Simulation summary

Sr<sub>2</sub>TeSeV<sub>4</sub>O<sub>16</sub> (space group C2/m, monoclinic), pressurized to 6 GPa
functional: HSE06
calculated smallest direct gap: 2.125 eV

Sn<sub>3</sub>FeNi<sub>12</sub> intermetallic (space group P4/mmm, tetragonal)
functional: MACE-MPA-0 (machine-learned potential)
remark: without LO-TO splitting
highest optical phonon frequency at Γ: 256 cm-1

C<sub>4</sub>H<sub>4</sub>As<sub>8</sub> (space group P2<sub>1</sub>/c, monoclinic)
functional: HSE06
calculated smallest direct gap: 1.150 eV

scandium gold tin sulfide ScAuSnS<sub>3</sub> (space group Cmcm, orthorhombic)
functional: PET-OMat-S (machine-learned potential)
G<sub>VRH</sub>: 21.39 GPa
aggregate Young's modulus Y (VRH): 55.56 GPa
VRH Poisson's ratio: 0.299
longitudinal wave speed c<sub>L</sub> in a polycrystal: 3.684 km/s
transverse acoustic velocity v<sub>T</sub> in polycrystalline form: 1.974 km/s
θ<sub>D</sub>^el: 230.7 K

Pb2Zn2SeTe3 (space group Pmm2)
functional: LDA
calculated band-gap energy: 0.0 eV

C<sub>12</sub>H<sub>12</sub>CrO<sub>6</sub> (space group R3, rhombohedral), pressurized to 1.5 GPa
functional: RS-DDH
calculated band-gap energy: 5.8 eV

In<sub>4</sub>AsSb<sub>3</sub> (space group I-42m, tetragonal)
functional: GGA-PBEsol
E<sub>f</sub>: -0.1 eV per atom

TiPt<sub>3</sub>Li<sub>2</sub> intermetallic (space group Cmmm, orthorhombic)
functional: HSE06
atomic volume: 14 Å3/atom

Ag2Al (space group Pmmn), -1.5% biaxial strain in the (001) plane, other dimensions held
functional: PET-OMat-S (machine-learned potential)
E<sub>strain</sub>: 4.600 meV/atom
mean biaxial stress (tension positive): -2.968 GPa

silver silicide Ag<sub>8</sub>Si (space group I4/mmm, tetragonal)
functional: r²SCAN
atomic volume: 17 Å3/atom

Ir<sub>3</sub>Pt<sub>4</sub>Cu intermetallic (space group P4/mmm, tetragonal), at the lattice parameters of Co<sub>3</sub>Pt<sub>4</sub>Cu
functional: r²SCAN
elastic modulus C<sub>33</sub>: 530.8 GPa
elastic modulus C<sub>44</sub>: 209.6 GPa
VRH Poisson's ratio: 0.337
longitudinal wave speed c<sub>L</sub> in a polycrystal: 5.345 km/s
transverse acoustic velocity v<sub>T</sub> in polycrystalline form: 2.650 km/s
θ<sub>D</sub>^el: 373.0 K

CmCl<sub>3</sub> (space group P6<sub>3</sub>/m, hexagonal), strained +3.6% in shear between [11-20] and [1-100]
functional: PBEsol+U
total magnetic moment per atom: 1.8 μ_B/atom